Computed values

Q: What does rMGGAC give for a (11-20)-oriented LiCl surface (space group P6<sub>3</sub>/mmc) (d<sub>slab</sub> = 10.6 Å)?
A: The ionization energy is 8.45 eV.